DFT results

CH2CHCH(CH2)O on Ir(100) by rev-vdW-DF2 → shortest C–Ir bond length between adsorbate and surface 2.11 angstrom, shortest O–Ir bond length between adsorbate and surface 2.09 angstrom, r_max(C–C), adsorbate-internal bonds 1.52 angstrom, adsorbate C–O bond length 1.47 angstrom